Task: estimate the PBEsol result for a pseudomorphic double layer of silver on the (111) surface of platinum (remark: the added element's arrangement is assumed).
Answer: d-band center εd (top-layer Ag, vs. EF) -4.13 eV